Simulation summary

Within PBEsol+U+V (U and V by linear response), KTiF$_4$ in P4/mmm, No. 123 (element: Ti) is found to have a maximum local magnetic moment (PBEsol+U+V) of 0.69 μ_B.
Within PBE, fcc TbH$_3$ is found to have a shear modulus G of 32 GPa and a Young's modulus (Y) of 87 GPa.
Within r2SCAN, Mg$_2$Ni$_3$O$_6$(OH)$_4$ in P1, No. 1 (no spin) is found to have a shear modulus G of 99 GPa and a Young's modulus (Y) of 245 GPa.
Within r2SCAN, Rb$_2$HgTe in Fm-3m, No. 225 is found to have a ρ of 5.17 g/cc, a ΔE vs. competing phases of 7 meV atom⁻¹ and an atomization energy per atom of 1.96 eV atom⁻¹.
TiNiPd$_2$ in Cmcm, No. 63 (no spin) was studied in r2SCAN, where its bulk modulus B$_0$ equals 200 GPa.
Within r²SCAN+U, Pt$_2$CrO$_6$ in Pm, No. 6 is found to have a magnetization M of 0.22 μB per atom.
laurionite-type Pb(OH)I was studied in HSE06, where its calculated bandgap equals 3.68 eV.
Within r2SCAN, NiMnSe$_2$ in Pna2$_1$, No. 33 is found to have a magnetization M of 0.75 μB per atom.
Within r2SCAN, Na$_3$Al(BO$_3$)$_2$ in P-1, No. 2 is found to have a calculated bandgap of 4.36 eV.
Within r²SCAN+rVV10, TlAgCdSe$_2$ in P2$_1$/m, No. 11 is found to have a bulk modulus B$_0$ of 39 GPa.
Li2LuYF8 in I-4 was studied in HSE06, where its magnetization M equals 0.00 μB per atom.
Within r2SCAN, Li$_2$BaSiO$_4$ in I-42m, No. 121 is found to have a ρ of 4.09 g/cc, a ΔE vs. competing phases of 51 meV atom⁻¹ and an atomization energy per atom of 5.47 eV atom⁻¹.